Computed values

PtGaSi2 (C2/m)
functional: r2SCAN meta-GGA
theoretical density: 7.93 g/cm3
decomposition energy (negative if stable): 84 meV per atom
cohesion energy: 4.81 eV atom⁻¹
DOS at the Fermi level: 0.23 per eV per atom

triclinic BaV6O16 (P-1)
functional: r2SCAN+U
theoretical density: 3.26 g/cm3
decomposition energy (negative if stable): 31 meV per atom

orthorhombic Cu2AuGe (Cmmm)
functional: r2SCAN meta-GGA
theoretical density: 10.54 g/cm3
decomposition energy (negative if stable): 32 meV per atom
cohesion energy: 3.78 eV atom⁻¹
DOS at the Fermi level: 0.24 per eV per atom

La2V2Ge3 (P2/m)
functional: r2SCAN meta-GGA
theoretical density: 6.60 g/cm3
decomposition energy (negative if stable): 58 meV per atom
cohesion energy: 4.78 eV atom⁻¹
DOS at the Fermi level: 0.61 per eV per atom

ScIrSbTe5 (P21/m)
functional: r2SCAN meta-GGA
theoretical density: 7.02 g/cm3
decomposition energy (negative if stable): 51 meV per atom
cohesion energy: 3.72 eV atom⁻¹
DOS at the Fermi level: 0.23 per eV per atom

triclinic ZrNO4 (P-1)
functional: r2SCAN+rVV10
theoretical density: 3.73 g/cm3
decomposition energy (negative if stable): 67 meV per atom
cohesion energy: 5.65 eV atom⁻¹

hexagonal MoN2 (molybdenum dinitride) (P6_3/mmc)
functional: r2SCAN meta-GGA
theoretical density: 7.23 g/cm3
decomposition energy (negative if stable): 36 meV per atom

ZnSnSiO5 (C2/c)
functional: r2SCAN+rVV10
theoretical density: 4.94 g/cm3
cohesion energy: 5.28 eV atom⁻¹

triclinic Cs2NaLuAl2V8Si14O46 (P1)
functional: r2SCAN+U+rVV10
theoretical density: 3.31 g/cm3
decomposition energy (negative if stable): 54 meV per atom

Sc5Ge2 (C2/c)
functional: r2SCAN meta-GGA
theoretical density: 4.03 g/cm3
decomposition energy (negative if stable): 59 meV per atom
cohesion energy: 4.63 eV atom⁻¹
DOS at the Fermi level: 0.58 per eV per atom

orthorhombic Mg2TaO4 (Imm2)
functional: r2SCAN meta-GGA
theoretical density: 6.17 g/cm3
decomposition energy (negative if stable): 84 meV per atom
cohesion energy: 6.16 eV atom⁻¹

monoclinic SiO2 (silicon dioxide) (C2)
functional: r2SCAN meta-GGA
theoretical density: 2.44 g/cm3
cohesion energy: 6.44 eV atom⁻¹
experimental value: SiO2 (hexagonal quartz-like): density = 2.65 g/cm³; SiO2 (phase not stated): cohesive energy = 6.416 eV per atom (atomisation enthalpy)

tetragonal SrIrAs (I4_1md)
functional: r2SCAN meta-GGA
theoretical density: 8.66 g/cm3
decomposition energy (negative if stable): 77 meV per atom
cohesion energy: 4.75 eV atom⁻¹
DOS at the Fermi level: 0.48 per eV per atom

cubic HfNbFe4 (F-43m)
functional: r2SCAN meta-GGA
theoretical density: 9.74 g/cm3
decomposition energy (negative if stable): 16 meV per atom
cohesion energy: 5.37 eV atom⁻¹
DOS at the Fermi level: 0.72 per eV per atom

BaMgSn2Se6 (C2/m)
functional: r2SCAN meta-GGA
theoretical density: 4.68 g/cm3
decomposition energy (negative if stable): 33 meV per atom
cohesion energy: 3.56 eV atom⁻¹

tetragonal TbFe2Al2B (P4/mmm)
functional: r2SCAN meta-GGA
theoretical density: 6.33 g/cm3
decomposition energy (negative if stable): 76 meV per atom
DOS at the Fermi level: 0.48 per eV per atom

tetragonal LaMnAsTe (I-4m2)
functional: r2SCAN+rVV10
theoretical density: 6.03 g/cm3
decomposition energy (negative if stable): 25 meV per atom
cohesion energy: 4.57 eV atom⁻¹

orthorhombic ErMo3 (Pmc2_1)
functional: r2SCAN meta-GGA
theoretical density: 9.93 g/cm3
decomposition energy (negative if stable): 48 meV per atom
DOS at the Fermi level: 0.67 per eV per atom

LiMn2Pd3 (C2/m)
functional: r2SCAN meta-GGA
theoretical density: 8.38 g/cm3
decomposition energy (negative if stable): 6 meV per atom
cohesion energy: 3.89 eV atom⁻¹
DOS at the Fermi level: 0.24 per eV per atom

hexagonal Y3WN5 (P6_3mc)
functional: r2SCAN meta-GGA
theoretical density: 6.20 g/cm3
decomposition energy (negative if stable): 0 meV per atom
cohesion energy: 6.47 eV atom⁻¹

monoclinic ScVO4 (scandium vanadate) (P2_1)
functional: r2SCAN meta-GGA
theoretical density: 4.29 g/cm3
decomposition energy (negative if stable): 169 meV per atom
cohesion energy: 6.31 eV atom⁻¹
experimental value: ScVO4 (I41/amd): density = 3600 kg/m³, or 3.6 g/cm³

monoclinic Li5NbO4 (P2/c)
functional: r2SCAN meta-GGA
theoretical density: 3.66 g/cm3
decomposition energy (negative if stable): 141 meV per atom
cohesion energy: 4.66 eV atom⁻¹
DOS at the Fermi level: 0.04 per eV per atom

triclinic AlSeF7 (P1), ISPIN = 1
functional: r2SCAN meta-GGA
theoretical density: 3.35 g/cm3
cohesion energy: 4.03 eV atom⁻¹

high-temperature germanium diselenide
functional: r2SCAN+rVV10
theoretical density: 4.34 g/cm3
cohesion energy: 3.45 eV atom⁻¹
experimental value: density = 4.39 g/cm³ (layered, α-GeS2 type); GeSe2 (phase not stated): cohesive energy = 3.14 eV per atom (heats of formation)

cubic AlB4O6N (F-43m)
functional: r2SCAN meta-GGA
theoretical density: 3.32 g/cm3
decomposition energy (negative if stable): 8 meV per atom
cohesion energy: 6.75 eV atom⁻¹

rhombohedral AlTiN (R3m)
functional: r2SCAN meta-GGA
theoretical density: 3.89 g/cm3
decomposition energy (negative if stable): 181 meV per atom
cohesion energy: 5.58 eV atom⁻¹
DOS at the Fermi level: 0.33 per eV per atom

trigonal ZnFe2Mo2O10 (P3m1)
functional: r2SCAN+U
theoretical density: 4.39 g/cm3
decomposition energy (negative if stable): 125 meV per atom

orthorhombic Cu3CrTe2S2 (Cmm2)
functional: r2SCAN meta-GGA
theoretical density: 5.19 g/cm3
decomposition energy (negative if stable): 116 meV per atom
cohesion energy: 3.52 eV atom⁻¹
DOS at the Fermi level: 0.27 per eV per atom

ZnNbF6 (Pnma)
functional: r2SCAN+rVV10
theoretical density: 4.95 g/cm3
decomposition energy (negative if stable): 22 meV per atom
cohesion energy: 4.74 eV atom⁻¹

rhombohedral Sr2N (strontium subnitride) (R-3m)
functional: r2SCAN+rVV10
theoretical density: 3.57 g/cm3
decomposition energy (negative if stable): -94 meV per atom
cohesion energy: 3.62 eV atom⁻¹
DOS at the Fermi level: 0.29 per eV per atom
experimental value: density = 3.547 g/cm³ (X-ray)

monoclinic Cu2TaO3 (P2/c)
functional: r2SCAN meta-GGA
theoretical density: 7.58 g/cm3
decomposition energy (negative if stable): 59 meV per atom
cohesion energy: 5.92 eV atom⁻¹
DOS at the Fermi level: 0.04 per eV per atom

monoclinic BPF6 (Cm)
functional: r2SCAN+rVV10
theoretical density: 2.15 g/cm3
decomposition energy (negative if stable): 185 meV per atom
cohesion energy: 4.49 eV atom⁻¹